DFT results

Q: What does r²SCAN give for Ni₃Si₂ (010) in Cmcm, orthorhombic (spin-paired calculation)?
A: The surface energy σ is 2.1 J/m².

Task: estimate the r²SCAN result for Hf₁₅RuO₃₂ (1-10) in P1, triclinic (remark: may be polar).
Answer: surface energy σ 1.7 J/m²